{"formula": "fluorinated monoclinic HfO2(-111), with 18.3 F per nm²", "case": "ligand transfer F* + AlCl2(CH3) → Cl* + AlFCl(CH3), which hands Cl to a top Hf atom (originally bonded to 5 F and 3 O), 1.31 nm² cell", "xc": "HSE06-D3(BJ)//r2SCAN+rVV10", "remark": "not checked against measurements; the starting site has a lower form; the surface is metastable, as it has a lower form", "adsorption energy before reaction (negative if bound) [eV]": -1.54, "reaction energy (from the separated reactants to the separated products, in the surface's lowest form found) [eV]": 0.11}
{"formula": "interstitial O near the interface of Hf0.5Zr0.5O2/SiO2 on Si(001)", "case": "1.9 Å into the amorphous Hf0.5Zr0.5O2 from interface 3, the second interface of SiO2 with Hf0.5Zr0.5O2, bonded to 1 Hf + 1 O + 1 Zr at charge 0, bonded to 1 Hf + 1 Zr at charge -2", "xc": "HISS", "remark": "one site in one model; shallow levels aren't counted; includes a wider rearrangement of the stack; the defect moves or rebonds away from this site; its depth differs with its charge", "stable charge across the gap of Si [e]": -2}
{"formula": "amorphous phase of In-Ga-Zn-O with 5:1:6 cation stoichiometry", "case": "O atom (bonded to 1 In, 1 Ga and 2 Zn; 3.09 Å from the defect) at an O vacancy with one H 2.7 Å away (charge -1; as H on metal; the missing O was bonded to 2 In and 2 Zn; the metals nearest to the vacant site are In at 1.7 Å, Zn at 1.9 Å, In at 2.0 Å, Zn at 2.7 Å and Ga at 3.6 Å)", "xc": "r²SCAN", "remark": "such values missed their lab check; a learned potential made the glass; it may ionize in a larger cell; metals trap two of the electrons, and in HSE06 such forms are almost never as stable as charge +1; the sign means little, as η is near 1", "quadrupole coupling C_Q of ¹⁷O [MHz]": -1.77, "field-gradient asymmetry η": 0.94}
{"formula": "an α-In2Se3-type monolayer of In2S2Se (S-In-S-In-Se from the bottom)", "case": "the polar form is the one with its fourfold metal below, in a form with sixfold metals and the middle anion centred (AbCaB), on the polar form's lattice", "xc": "LDA", "remark": "not checked against measurements", "energy relative to the polar form [meV per 5-atom cell]": 55.55}
{"formula": "cubic Y2O3", "case": "defect pair of hafnium replacing yttrium and a hydrogen interstitial, charge -1, spin 1/2, on the Y site with 6 O at a mean 2.28 Å, about C1 symmetry, nucleus: Y with 6 O at 2.24 to 2.39 Å, 3.81 Å from the atom with the most spin", "xc": "HSE", "remark": "hardly checked against measurements for such a metal; the orbital term is left out, and may be large; the isotropic part lacks core polarization", "principal ⁸⁹Y hyperfine value (smallest in size) [MHz]": -18.7, "principal ⁸⁹Y hyperfine value (middle in size) [MHz]": -19.8, "principal ⁸⁹Y hyperfine value (largest in size) [MHz]": -27.3}
{"formula": "iridium substituting for a single rhodium atom 0.5 Å beneath the silicon-terminated (011) surface of RhSi in the MnP structure", "case": "axes b < a < c", "xc": "rev-vdW-DF2", "remark": "this method missed its lab check on pure metals", "substitution energy (Ir taken from solid Ir, Rh returned to solid Rh) [eV]": 0.30, "segregation energy (from the like site 3.3 Å deep, negative if this site is favored) [eV]": 0.04}
{"formula": "H3PO4-induced Hf–N bond rupture in the oxidized hafnium nitride surface model HfF3-NH2 under aqueous conditions", "case": "3 further explicit waters, etchant at 1 mol/L, a path on which the metal first binds the new group", "xc": "LC-ωPBE-D3(BJ)/SMD//B3LYP-D4", "remark": "this method missed its lab check; the metal has fewer neighbors than in many solids, so may react far more easily than its film; the metal may hold too few waters; ωB97M-V's barriers on metals are below measured ones", "Gibbs energy barrier at 25 °C (largest rise from the reactants or any minimum reached first) [kJ/mol]": 55.6, "log10 of the Eyring rate per bond in s⁻¹ (25 °C, 1 mol/L of etchant)": 3.0}
{"formula": "antipolar Pbca phase of ZrO2 with Tm substituted on 6.25% of the cation sites and 1.56% of the O sites vacant for charge compensation", "case": "stress-free, one quasi-random Zr30Tm2O63 cell", "xc": "HSE06 on r2SCAN+rVV10 geometries", "remark": "not checked against measurements; 4f levels left out", "highest filled level relative to the polar Pca21 phase's (aligned at the anions) [eV]": -0.10, "lowest empty level relative to the polar Pca21 phase's (aligned at the anions) [eV]": -0.03}
{"formula": "non-crystalline Al2O3 carrying 7.2 OH per nm² of surface", "case": "O atom (bonded to C and Hf; O-C 1.42 Å, O-Hf 1.94 Å) of intact adsorbed Hf(OtBu)4, coverage 0.45 per nm²", "xc": "PBEsol ΔSCF on r2SCAN+rVV10 geometries", "remark": "not checked against measurements; one small patch, and a learned potential made the glass; the surface is metastable, as it has a lower form; partly dissociated, with a bond stretched by over 18%; a bond of the surface opens", "core-level O 1s binding-energy shift (relative to O bonded to C and Hf in gaseous Hf(OtBu)4) [eV]": -0.21}
{"formula": "HfZrO4", "sg": "P-1", "case": "Co on Hf's site, an ordered alloy", "xc": "r2SCAN with HSE06 band edges", "remark": "such peaks were too low in GaN; this method missed its lab check on levels", "emission peak if radiative (electron capture at charge -1) [eV]": 2.18}
{"formula": "individual Ni adatom at the Pt(111) B-step with triangular microfacets", "xc": "transition-state theory on PBEsol", "remark": "the same calculation in r2SCAN+rVV10 missed its lab check on barriers", "rate per path of hopping along the step's foot (25 °C) [s⁻¹]": 560000, "rate per path of hopping along the step's foot (100 °C) [s⁻¹]": 1.2e+07, "rate per path of hopping along the step's foot (250 °C) [s⁻¹]": 3.8e+08, "rate per path of hopping along the step's foot (400 °C) [s⁻¹]": 2.6e+09}
{"formula": "H-terminated Si(110) (one H per surface Si atom)", "case": "etch step (*Si)Si(OH)3 + H2O2(g) → *Si(OH) + Si(OH)4(g) (H2O2 breaking the last Si-Si back bond; once the site has reacted with 2 H2O), 1.25 nm² cell", "xc": "transition-state theory on HSE06-D3(BJ)//r2SCAN+rVV10 with a CCSD(T) cluster correction", "remark": "r2SCAN+rVV10 missed its lab check on barriers; a lower path may exist", "log10 of the rate of crossing the barrier in s⁻¹ (from the gas at 1 Torr, per free site, 25 °C)": -13.2, "log10 of the rate of crossing the barrier in s⁻¹ (from the gas at 1 Torr, per free site, 250 °C)": -7.2, "log10 of the rate of crossing the barrier in s⁻¹ (from the gas at 1 Torr, per free site, 600 °C)": -3.8, "log10 of the rate constant of crossing the barrier in s⁻¹ (from the adsorbed state, 25 °C)": -9.6, "log10 of the rate constant of crossing the barrier in s⁻¹ (from the adsorbed state, 250 °C)": -0.6, "log10 of the rate constant of crossing the barrier in s⁻¹ (from the adsorbed state, 600 °C)": 4.3}
{"formula": "reaction Si2H6* → 2 SiH3* on Rh(111) precovered with 1.3 hfac per nm²", "case": "1.57 nm² cell, hfac: hexafluoroacetylacetonate", "xc": "r2SCAN+rVV10//rev-vdW-DF2", "remark": "the same calculation in rev-vdW-DF2 missed its lab check on clean surfaces' barriers; it may split as it lands; the path may rise further; only an estimate, as no saddle converged; the slab's lower magnetic state isn't used; further bonds break past the saddle", "activation barrier from the adsorbed reactant [eV]": 0.04}
{"formula": "Hf(NEtMe)4 adsorbed on bare GaAs(110)", "case": "coverage 0.55 per nm², intact", "xc": "ωB97M-V//r2SCAN+rVV10", "remark": "the same calculation in r2SCAN+rVV10 missed its lab check", "adsorption energy (negative if bound) [eV]": -1.94}
{"formula": "Si–O bond cleavage in Si(OH)F2-OSiH3 (a cluster model of SiO2) by OH⁻ in aqueous solution", "case": "1 further explicit water, etchant at 1 mol/L, associative path", "xc": "LC-ωPBE-D3(BJ)/SMD//B3LYP-D4", "remark": "this method missed its lab check; with so few waters the barrier may be far off", "Gibbs energy barrier at 25 °C (largest rise from the reactants or any minimum reached first) [kJ/mol]": 68.5, "log10 of the Eyring rate per bond in s⁻¹ (25 °C, 1 mol/L of etchant)": 0.8}
{"formula": "monoclinic Ga2O3", "case": "defect pair of carbon replacing oxygen and an oxygen vacancy, on the O site with 3 Ga neighbours at a mean 1.91 Å and the O site with 4 Ga neighbours at a mean 2.01 Å, net spin 1 μB at charge +1 and 0 μB at charge 0, in a metastable form at charge 0", "xc": "r²SCAN", "remark": "one charge is never the lowest (negative U); this method missed its lab check", "transition level above valence band (+1/0) [eV]": 2.90, "transition level below conduction band (+1/0) [eV]": 0.12}
{"formula": "a-GaZnO (Ga:Zn = 5:1)", "case": "O atom (neighbours Ga at 1.80 Å (which has 4 O), Ga at 1.82 Å (5 O), Zn at 2.09 Å (5 O); 3.04 Å from the defect) at an O vacancy (charge +2; the missing O was bonded to 3 Ga; nearest metals Ga at 2.6 Å, Ga at 2.7 Å, Ga at 2.8 Å, Ga at 3.0 Å and Ga at 3.4 Å)", "xc": "r²SCAN", "remark": "not checked against measurements; a learned potential made the glass; without the cell's charged background, about 0.2 eV higher per unit of positive charge; with the core hole its sign may differ", "initial-state O 1s binding-energy shift (relative to its element's mean in the defect-free film) [eV]": -0.59, "initial-state O 1s binding-energy shift (relative to the same atom without the defect) [eV]": -0.50}
{"formula": "hydroxylated m-ZrO2(001), OH_br density = 7.5 nm⁻² (br = bridging)", "case": "reaction O-H* + AlEt3 → O-AlEt2* + C2H6 (first ligand exchange), 1.07 nm² cell", "xc": "r2SCAN+rVV10", "remark": "this method missed its lab check on barriers; the path ends above the lowest product, and the step's own rise may be far lower", "overall barrier (largest rise from any state to a later one, desorption included) [eV]": 0.34}
{"formula": "Mg-doped polar orthorhombic HfO2 (Pca2₁) with Mg on 3.12% of cation sites and charge-compensating vacancies on 1.56% of O sites", "case": "(001) film at +2% biaxial strain, one quasi-random Hf31MgO63 cell, lowest unconstrained path found for polarization reversal in 32 formula units", "xc": "HSE06 on r2SCAN+rVV10 geometries", "calculated band gap (at the transition state) [eV]": 5.50}
{"formula": "HiPr-amd adsorbed on Ni/Si-terminated NiSi(010) (axes b < a < c)", "case": "HiPr-amd: N,N'-diisopropylacetamidine", "xc": "rev-vdW-DF2", "remark": "this method missed its lab check", "adsorption energy (negative if bound) [eV]": -2.32, "formation energy (against CH4(g), NH3(g) and H2(g)) [eV]": 4.37}
{"formula": "surface reaction cyclo[CH(SiH3)CHCHCHCH]* → cyclo[CH(SiH2)CHCHCHCH]* + H* over the Si-terminated (210) facet of HfSi (axes b < c < a)", "xc": "r2SCAN+rVV10//rev-vdW-DF2", "remark": "not checked against measurements", "reaction energy (each species adsorbed separately) [eV]": 0.18}
{"formula": "zincblende ZnS", "sg": "No. 216", "case": "phosphorus replacing sulfur", "xc": "DD-RSH-CAM", "remark": "this method missed its lab check", "lowest stable charge [e]": -1}
{"formula": "aqueous-phase Si–O bond cleavage of Si(NH2)3–OSiH3 (silicon oxynitride cluster) by OH⁻ in the presence of N(CH3)4⁺", "case": "3 further explicit waters, etchant at 1 mol/L, its parts already together, associative path", "xc": "ωB97M-V/SMD//B3LYP-D4", "remark": "this method missed its lab check", "Gibbs energy barrier at 25 °C (largest rise from the reactants or any minimum reached first) [kJ/mol]": 56.7, "log10 of the Eyring rate per bond in s⁻¹ (25 °C, 1 mol/L of preassociated etchant)": 2.9}
{"formula": "gaseous TiF4(NCMe)", "case": "name: (acetonitrile)tetrafluorotitanium", "xc": "CCSD(T)//ωB97X-D3(BJ)", "remark": "not checked against measurements; a large triples correction", "anion vertical detachment energy (the anion is in loosely held pieces) [eV]": 3.13}
{"formula": "Mg interface diffusion at the Cu(111) ∥ Ru(0001) CSL interface", "case": "matched at 13:12 surface cells, rotated by 16.1°, Ru strained by -2.7% and -2.7%", "xc": "GGA-PBEsol", "remark": "the same calculation in r2SCAN missed its lab check; an idealized interface", "segregation energy from its most stable site in bulk Cu (negative if bound) [eV]": -0.19}
{"formula": "reaction AlH3(N(CH3)3)* → AlH2(N(CH3)3)* + H* on Al-terminated Al3Ti(110) precovered with 3.6 CH3CH(CH3)O per nm²", "case": "1.4 nm² cell", "xc": "r2SCAN+rVV10//rev-vdW-DF2", "remark": "the same calculation in rev-vdW-DF2 missed its lab check on clean surfaces' barriers; the layer rearranges into a higher form than its reference, and a lower one may exist", "activation barrier from the adsorbed reactant [eV]": 0.09, "energy of the transition state relative to the gas-phase reactant [eV]": -0.93, "energy of the transition state less that on the clean surface, both relative to the gas [eV]": 0.69}
{"formula": "S_O substitutional defect near the interface of amorphous HfO2 on 1L MoS2", "case": "6.0 Å into the amorphous HfO2 from interface 1, at a site bonded to 3 Hf", "xc": "r2SCAN+rVV10", "remark": "one site in one model; the same calculation in HSE06 missed its lab check", "effective correlation energy U (charge +1) [eV]": -0.94}
{"formula": "wurtzite AlN", "case": "defect pair of lithium replacing aluminum and magnesium replacing aluminum, charge -1, spin 1, about Cs symmetry, nucleus: N with 3 Al at 1.82 to 1.85 Å and 1 Li at 1.92 Å, 3.23 Å from the atom with the most spin, mean of 2 alike", "xc": "r2SCAN on HSE06 geometries", "quadrupole coupling eQVzz/h of ¹⁴N [MHz]": -0.50, "net spin on the atom (in its Voronoi cell) [electrons]": 0.087}
{"formula": "a bilayer of GaSe-type Ga2SSe (S-Ga-Ga-Se from the bottom) on HfS2 in AbC AccA stacking", "case": "sites lettered from the bottom, anions in capitals, strained to a common lattice", "xc": "HSE06 on r2SCAN+rVV10 geometries", "remark": "not checked against measurements", "valence band maximum relative to the vacuum above (at 0.17 of the way from Γ to K) [eV]": -6.379, "share of the valence band maximum on layer 1 from the bottom [%]": 11, "share of the valence band maximum on layer 2 from the bottom [%]": 89, "conduction band minimum relative to the vacuum above (at M) [eV]": -4.716, "share of the conduction band minimum on layer 1 from the bottom [%]": 100, "share of the conduction band minimum on layer 2 from the bottom [%]": 0.00}
{"formula": "low quartz (SiO2)", "case": "defect pair of sulfur replacing oxygen and a hydrogen interstitial, net spin 1 μB at charge 0 and 0 μB at charge -1, in a metastable form at charge 0", "xc": "HSE", "remark": "one charge is never the lowest (negative U); such values missed their lab check", "relaxation energy (charge 0, from the geometry of charge -1) [eV]": 1.40, "Huang Rhys factor (charge 0, from the geometry of charge -1)": 50, "effective phonon energy (charge 0, along the 0/-1 configuration coordinate) [meV]": 23, "relaxation energy (charge -1, from the geometry of charge 0) [eV]": 1.33, "Huang Rhys factor (charge -1, from the geometry of charge 0)": 48, "effective phonon energy (charge -1, along the 0/-1 configuration coordinate) [meV]": 22}
{"formula": "MgCl2-on-SnS2 parallel bilayer in AbC CaB stacking (sites lettered from the bottom, anions in capitals)", "case": "sites lettered from the bottom, anions in capitals, strained to a common lattice", "xc": "LDA", "remark": "not checked against measurements", "energy relative to AbC AbC stacking [meV per unit cell]": 43.50, "interlayer spacing between the facing atomic planes [Å]": 3.609, "electrostatic potential step (vacuum above minus below) [mV]": 48.6}
{"formula": "amorphous form of In2O3", "case": "In atom (bonded to 6 O at 2.09 to 2.39 Å), defect-free, quenched sample 5", "xc": "HSE06 on r2SCAN geometries", "remark": "such values missed their lab check, which had only other elements; a learned potential made the glass", "quadrupole coupling C_Q of ¹¹⁵In [MHz]": -201}